{"compound": "fluorinated m-HfO2(-111) with 18.3 F/nm²", "system": "reaction Hf* + 4 F* + 3 HCl(g) → Hf vacancy + HfFCl3(g) + 3 HF(g) at a top Hf atom (originally bonded to 6 F; already out on the surface, 6.3 Å from its lattice site), in a rebuilt form of the surface, 1.31 nm² cell", "method": "ωB97M-V//r2SCAN+rVV10", "remark": "r2SCAN+rVV10 missed its lab check on which materials etch; the surface has many rebuilt forms, and lower ones may exist; the surface is metastable, as it has a lower form", "overall reaction energy per removed atom [eV]": 3.15}